First-principles data

| Crystal | System | Method | Remark | Electronic contribution to the reaction energy [eV] | Gibbs free energy of reaction at 200 °C and 1 bar partial pressure of each gas [eV] | Gibbs free energy of reaction at 300 °C and 1 bar partial pressure of each gas [eV] | Gibbs free energy of reaction at 400 °C and 1 bar partial pressure of each gas [eV] |
|---|---|---|---|---|---|---|---|
| the reaction Ru(dmbd)(CO)3(g) → Ru(s) + dmbd(g) + 3 CO(g) | dmbd: 2,3-dimethylbutadiene | optB88-vdW//rev-vdW-DF2 | this method missed its lab check, putting depositions too far uphill | 2.77 | 0.46 | 0.02 | -0.41 |
| reaction MoH2(EtCp)2(g) + 14 HCOOH(g) → Mo(s) + 28 CO(g) + 24 H2(g) | - | r2SCAN+rVV10//rev-vdW-DF2 | this method missed its lab check, putting depositions too far uphill | 38.73 | 8.14 | 3.03 | -2.12 |
| reaction 1/2 [IrCl3]2(g) + 3/14 Si3H8(g) → Ir(s) + 9/14 SiHCl3(g) + 15/14 HCl(g) | - | optB88-vdW//rev-vdW-DF2 | this method missed its lab check, putting depositions too far uphill | -3.33 | -3.91 | -4.02 | -4.13 |
| reaction RhH(PF3)4(g) + 23/2 CH3CH(CH3)OH(g) → Rh(s) + 23/2 CH3C(CH3)O(g) + 4 PH3(g) + 12 HF(g) | - | RPBE//rev-vdW-DF2 | this method missed its lab check, putting depositions too far uphill | 12.38 | -1.26 | -3.67 | -6.09 |
| the reaction Ti(CH3)2Cp2(g) + 7/2 [AlI3]2(g) + 17/2 H2(g) → Al3Ti(s) + 2 AlCp(g) + 2 Al(CH3)I2(g) + 17 HI(g) | - | rev-vdW-DF2 | this method missed its lab check, putting depositions too far uphill | 20.32 | 13.44 | 12.16 | 10.92 |
| reaction Ni(EtCp)2(g) + 2/3 Si3H8(g) → NiSi2(s) + 2 cyclo[C(CCH2)CHCHCHCH](g) + 17/3 H2(g) | - | rev-vdW-DF2 | this method missed its lab check, putting depositions too far uphill | 3.70 | -0.70 | -1.43 | -2.17 |
| reaction 2 PtF6(g) + SiH2I2(g) → Pt2Si(s) + 6 F2(g) + H2(g) + I2(g) | - | RPBE//rev-vdW-DF2 | this method missed its lab check, putting depositions too far uphill | 14.39 | 11.12 | 10.49 | 9.86 |
| reaction 23 Mo(s) + Mo(N(CH3)2)4(g) → 8 Mo2C(s) + 4 Mo2N(s) + 12 H2(g) | - | RPBE//rev-vdW-DF2 | this method missed its lab check, putting depositions too far uphill | -2.38 | -11.24 | -12.49 | -13.79 |
| reaction Rh(acac)3(g) + Al(CH3CH(CH2)CH3)3(g) → RhAl(s) + 3 CH2CCH2(g) + 6 C2H4(g) + 6 CO(g) + 6 H2(g) | acac: acetylacetonate | r2SCAN+rVV10//rev-vdW-DF2 | this method missed its lab check, putting depositions too far uphill | 20.01 | 3.89 | 1.04 | -1.79 |
| reaction 4/3 RhAl(s) + RhCp(CO)2(g) → 2/3 Al2O3(s) + 7/3 Rh(s) + 23/4 C(s) + 5/4 CH4(g) | - | rev-vdW-DF2 | this method missed its lab check, putting depositions too far uphill | -7.49 | -6.91 | -6.79 | -6.66 |
| reaction Cu(P(CH3)3)(acac)(g) + 3 Al(CH3)3(g) → CuAl2(s) + Al(acac)(CH3)2(g) + P(CH3)3(g) + 7/16 CH2CCHCCH(g) + 77/16 CH4(g) | acac: acetylacetonate | rev-vdW-DF2 | this method missed its lab check, putting depositions too far uphill | -3.42 | -4.60 | -4.84 | -5.07 |
| reaction 4 IrSi(s) + IrH(PF3)4(g) → Ir3Si(s) + 2 IrP2(s) + 3 SiF4(g) + 1/2 H2(g) | - | r2SCAN+rVV10//rev-vdW-DF2 | this method missed its lab check, putting depositions too far uphill | -8.71 | -10.13 | -10.39 | -10.65 |